Simulation summary

1. Dy2TeS2 [Immm]: r²SCAN, without spin-orbit coupling, averaged at 300 K, over all directions average effective mass of holes 0.58 mₑ
2. CuSn3Ge8Te12 [Cm, No. 8]: r²SCAN+rVV10 net spin moment 0.00 μ_B/atom
3. HgPb4 [R-3m, No. 166], (0001) slab: RPBE (remark: relaxed again to a volume 8% larger than its try's) energy of nitrogen adsorption with the revised Perdew–Burke–Ernzerhof (RPBE) functional 1.94 eV
4. MgRuGe [Pnma], (201) surface: r²SCAN+rVV10 surface energy per unit area 1.63 J m⁻²
5. AcPdSi [P63/mmc, No. 194]: DFT (r2SCAN) shear elastic modulus 31 GPa, Young's modulus 84 GPa
6. CuGa14AlO24 [P1, No. 1]: DFT (r2SCAN) calculated density 5.79 g cm⁻³, energy above the convex hull of competing phases 12 meV per atom, crystal binding energy relative to isolated atoms 4.95 eV per atom
7. SrAg2GeS4 [I222, No. 23]: DFT (r2SCAN) lowest formation energy of an AB + BA antisite defect pair 0.86 eV
8. 2H Cu3Al martensite: RPBE (remark: −0.22 eV on another face) OH adsorption energy using the revised PBE functional of Hammer, Hansen and Nørskov 0.07 eV
9. Bi2Ge3Se6 [R3m]: r²SCAN+rVV10 calculated density 6.52 g cm⁻³, energy above the convex hull of competing phases 78 meV per atom, crystal binding energy relative to isolated atoms 3.30 eV per atom, DOS(EF) 0.16 per eV per atom
10. ZrNiH3 [Cmcm]: DFT (r2SCAN) calculated density 6.45 g cm⁻³, energy above the convex hull of competing phases -99 meV per atom, crystal binding energy relative to isolated atoms 3.95 eV per atom, DOS(EF) 0.25 per eV per atom
11. Cu2CdSnTe2S2 [C2, No. 5]: a search for surface states (r²SCAN+rVV10) computed total extent of surface states into the band gap 0.00 eV, computed extent of occupied surface states into the band gap 0.00 eV, computed intrusion of empty surface bands into the bulk gap 0.00 eV
12. LaP7 [P21/c, No. 14], Ga substitutional on P: r²SCAN, against HSE06's band edges acceptor ionization energy 1.02 eV, depth of the deepest CTL from the closest band edge 0.42 eV, defect emission peak energy 0.64 eV, classical barrier for nonradiative carrier capture 0.28 eV